First-principles data

[DFT-HSE06] an O vacancy near the interface of Al2O3 on Si(001), 6.7 Å into the amorphous Al2O3 from interface 1, the upper (001) face of Si against Al2O3, at a site bonded to 3 Al, Fermi level at the VBM of Si, against O2 molecules (remark: one site in one model; includes a wider rearrangement of the stack; not converged with the cell's size; a lower structure may be missing; not checked against measurements): formation energy (charge +2) = 4.57 eV
[DFT-r2SCAN] InGaZnO4 (R3m) with Nb on 11.1% of the In sites (1.4×10²¹ cm⁻³), crystal with Ga and Zn in separate layers, periodic array of neutral dopants, at the undoped r2SCAN lattice, site symmetry m, no spin-orbit coupling (remark: the same calculation in HSE06 missed its lab check; another form is close in energy, and other methods may prefer it): calculated change in the band gap (undoped host with as many electrons in jellium) = -0.002 eV, rise of the absorption edge (undoped host with as many electrons in jellium) = 1.354 eV, optical effective mass (undoped host with as many electrons in jellium) = 0.465 m_e, unscreened plasma energy (undoped host with as many electrons in jellium) = 2.01 eV
[PW6B95-D3(BJ)//ωB97X-D3(BJ)] intermediate of the gas-phase ligand exchange Cu(Me-amd) + Zn(C2H5)2 → Cu(C2H5) + Zn(Me-amd)(C2H5), singlet, with both the old and the new bonds; Me-amd: N,N'-dimethylacetamidinate (remark: not checked against measurements): enthalpy at 298 K relative to the separated reactants = -185.3 kJ/mol
[rev-vdW-DF2] N₂* on the N-terminated ε-TaN(10-11) surface: zero-point energy change on adsorption = 0.05 eV, net Bader charge on the adsorbate = -1.69 e, work function change on adsorption (one adsorbate per 1.12 nm²) = 0.26 eV, highest harmonic wavenumber of the adsorbate = 1011 cm-1
[HSE06 on r2SCAN+rVV10 geometries] wurtzite-structure Al₀.₇₅Sc₀.₂₅N with 8.33% of its cation sites occupied by La, film orientation (0001), +3% biaxial strain, Al₃₂Sc₁₂La₄N₄₈ simulation cell, one quasi-random structure (remark: this method missed its lab check): calculated band gap (counting any defect levels) = 3.6 eV
[r2SCAN+rVV10] amorphous SiO₂ surface with an OH density of 4.1 nm⁻², reaction [C4H9O3P]H* + HfCp2Me2 → [C4H9O3P]Hf(C5H5)2Me* + CH4 (HfCp2Me2 = bis(cyclopentadienyl)dimethylhafnium) at a full inhibitor layer of butylphosphonic acid (bound by BuPO3H2 + OH* → PC4H10O3* + H2O; 3.4 per nm²), less one molecule per cell,, surface cell area 1.45 nm² (remark: one patch of a glass that a learned potential made; the slab has a lower form): reacting H-C distance at the transition state = 1.71 Å, reacting Hf-O distance at the transition state = 2.45 Å, reacting O-H distance at the transition state = 1.01 Å, reacting Hf-C distance at the transition state = 2.41 Å
[LDA on r2SCAN+rVV10 geometries] the 180° domain wall on (10-10) in wurtzite MgS, the zigzag inversion boundary IDB*, at +3% biaxial strain across the polar axis (remark: not checked against measurements): wall energy = 64.4 mJ/m², barrier for the whole wall to move one step = 102.9 mJ/m²
[CCSD(T)//ωB97X-D3(BJ)] gas-phase dissociative electron attachment e⁻ + Te(SiMe3) → Te + SiMe3⁻ (remark: not checked against measurements): thermochemical threshold energy at 0 K = 1.93 eV
[ωB97M-V//ωB97X-D3(BJ)] gaseous AlI2, name: aluminium diiodide: change in the cation's energy on relaxing from the neutral's geometry = -0.85 eV, change in the anion's energy on relaxing from the neutral's geometry = -0.68 eV
[HSE06 on r2SCAN geometries] underdense amorphous InGaZnO₄ of density 5.53 g/cm³, O atom (bonded to 2 Ga and 1 Zn; 3.05 Å from the defect) at an O vacancy (charge 0; the missing O was bonded to 2 Ga and 3 Zn; nearest metals Zn at 1.7 Å, Ga at 1.7 Å, Ga at 2.3 Å, Zn at 2.4 Å and Zn at 2.5 Å) (remark: such values missed their lab check; a learned potential made the glass): quadrupole coupling C_Q of ¹⁷O = 4.91 MHz
[DFT (LDA)] tetragonal (P42/nmc) ZrO2 with La on 6.25% of the cation sites, Ge on 3.12% of the cation sites and compensating vacancies on 1.56% of the O sites, stress-free, one quasi-random Zr29La2GeO63 cell (remark: not checked against measurements): mean optical permittivity = 5.47
[LC-ωPBE-D3(BJ)/SMD//B3LYP-D4] the aqueous cleavage of the Si-N bond of Si(OSiH3)2(NH2)-NHSiH3 (a cluster model of silicon oxynitride) by H3PO4, 3 further explicit waters, etchant at 1 mol/L, associative path (remark: this method missed its lab check): Gibbs energy of the reactant complex relative to the separated reactants (25 °C) = 3.7 kJ/mol, Gibbs energy of the first transition state relative to the separated reactants (Si-O forms, 25 °C) = 22.5 kJ/mol, Gibbs energy of the first intermediate relative to the separated reactants (adduct, 25 °C) = -12.2 kJ/mol, Gibbs energy of the second transition state relative to the separated reactants (2 H transfers, 25 °C) = 4.5 kJ/mol, Gibbs energy of the second intermediate relative to the separated reactants (adduct, 25 °C) = -23.3 kJ/mol, Gibbs energy of the third transition state relative to the separated reactants (Si-N breaks, 25 °C) = -5.9 kJ/mol
[r2SCAN+rVV10] MeOH adsorbed on amorphous Si2N2O with 1.7 NH2, 3.4 OH and 3.4 NH per nm², intact molecule, surface coverage 0.85 nm^-2 (remark: one small patch, and a learned potential made the glass; the surface is metastable, as it has a lower form): shortest hydrogen bond (O-H···O, from the surface's H to the acceptor) = 1.70 Å, largest change in O-H bond length on adsorption = 0.032 Å, largest change in C-O bond length on adsorption = 0.011 Å, largest change in C-H bond length on adsorption = -0.007 Å
[DFT-r2SCAN] amorphous Ga-Zn-O with Ga:Zn = 2:1, Ga atom (bonded to 4 O; 3.29 Å from the defect) at an O vacancy holding one H (charge -1; as H on metal; the missing O was bonded to 3 Ga; nearest metals Ga at 1.4 Å, Ga at 1.6 Å, Ga at 2.2 Å, Ga at 3.4 Å and Zn at 3.4 Å) (remark: such values missed their lab check; a learned potential made the glass; metals trap two of the electrons, and in HSE06 such forms are almost never as stable as charge +1): quadrupole coupling C_Q of ⁷¹Ga = -12.4 MHz, field-gradient asymmetry η = 0.80
[RPBE on rescaled rev-vdW-DF2 geometries] Sb in place of one Cu atom in the top plane of the Cu(100) surface (remark: the same calculation in rev-vdW-DF2 missed its lab check on pure metals): substitution energy (Sb taken from gaseous SbH3 minus 3/2 H2, Cu returned to solid Cu) = -1.89 eV, segregation energy (from the like site 5.4 Å deep, negative if this site is favored) = -1.38 eV
[RPBE] the hcp Ru(0001) / fcc Rh(111) junction, the lowest in energy of 3 small samples, listed from the bottom up, strained by up to 0.3%, close-packed rows parallel, with about 25% of the atoms exchanged at random between the two interfacial planes (remark: the same calculation in r2SCAN missed its lab check; the mixing is imposed, and needn't be stable): work of adhesion (between the lower Ru and the upper Rh, including the energy of unmixing) = 4.25 J/m²
[PBE0-D3(BJ)/SMD//B3LYP-D4] wet chemical oxidation of the In-Sb bond in InSb (cluster model In(OH)₂(H₂O)-SbH₂) by aqueous H₂O₂, with 3 extra water molecules treated explicitly, 1 mol L⁻¹ etchant, oxidation via a multistep mechanism (remark: this method missed its lab check; includes the metal's uptake of water; the metal may hold too few waters): Gibbs energy of the reactant complex relative to the separated reactants (25 °C) = -15.5 kJ/mol, Gibbs energy of the first transition state relative to the separated reactants (In-O forms and 2 H transfers, 25 °C) = 12.9 kJ/mol, Gibbs energy of the intermediate relative to the separated reactants (with the bond whole and a new group other than water on the metal, 25 °C) = -9.6 kJ/mol, Gibbs energy of the second transition state relative to the separated reactants (Sb-O forms, In-Sb breaks, O-O breaks and H transfer, 25 °C) = 87.6 kJ/mol, Gibbs energy of the product complex relative to the separated reactants (25 °C) = -277.9 kJ/mol
[DFT-r2SCAN] copper at the Σ3 (112)[1-10] symmetric tilt grain boundary in fcc aluminum, solute replacing Al at 2.9 Å from the GB plane, coverage of 1 atom per 0.78 nm² (remark: this method missed its lab check): segregation energy from a substitutional site in bulk Al (negative if bound) = 0.03 eV
[r2SCAN+rVV10] amorphous Na2Si2O5, reaction Si-O + H2O → Si-OH + H-O of one molecule with one Si-O bond, at one 1.57 Å bond picked for a low transition state, with the attacked Si bonded to 4 O, and the leaving O to 1 Si and 3 Na at angles of 119°, 119° and 120° to the bond (remark: this method missed its lab check on reaction energies; a learned potential made the glass; other bonds change too; the search is unsure in glasses with a metal; the attacked bond doesn't fully break): free energy of reaction (each gas at 1 bar, 25 °C) = 0.22 eV, free energy of reaction (each gas at 1 bar, 400 °C) = 0.87 eV, free energy of reaction (each gas at 1 bar, 900 °C) = 1.70 eV
[HSE06 + transition-state theory with r2SCAN prefactors] hydrogen interstitial (H_i) in amorphous Ga-Zn oxide with Ga:Zn = 1:1, 162-atom supercell, sample 1 (remark: a learned potential made the glass; the activation energy is too high, to judge by measurements): log10 of the defect's diffusivity in cm²/s (at 100 °C, Fermi level at the conduction band minimum, with trapping at charge -1) = -18.0, log10 of the defect's diffusivity in cm²/s (at 200 °C, Fermi level at the conduction band minimum, with trapping at charge -1) = -14.3, log10 of the defect's diffusivity in cm²/s (at 300 °C, Fermi level at the conduction band minimum, with trapping at charge -1) = -11.9, log10 of the defect's diffusivity in cm²/s (at 400 °C, Fermi level at the conduction band minimum, with trapping at charge -1) = -10.2
[optB88-vdW//rev-vdW-DF2] dissociation of adsorbed RhH(CO)₂ into adsorbed Rh(CO)₂ and H on the Al/Rh-terminated RhAl(110) surface (remark: this method puts whole depositions too far uphill): reaction energy (each species adsorbed separately) = -0.38 eV
[ωB97M-V//ωB97X-D3(BJ)] the gas-phase dissociation Si(OtBu)⁺ → Si⁺ + OtBu (remark: not checked against measurements): dissociation energy at 0 K = 6.84 eV
[r2SCAN+rVV10] (La, Al)-codoped Pbcn HfO₂ with 3.12% La and 3.12% Al on the cation sublattice and 1.56% compensating vacancies on the O sublattice, zero stress, one Hf₃₀LaAlO₆₃ special quasirandom structure (SQS) (remark: not checked against measurements): calculated band gap (counting any defect levels) = 4.0 eV
[DFT-r2SCAN] orthorhombic CaSi [Cmcm, No. 63], v_Si (remark: this method missed its lab check on diffusion in compounds; uses lower magnetic states in which it wasn't relaxed): migration barrier (along c) = 0.68 eV, activation energy of diffusion, formation plus migration (along c, stoichiometric crystal at 300 °C) = 2.09 eV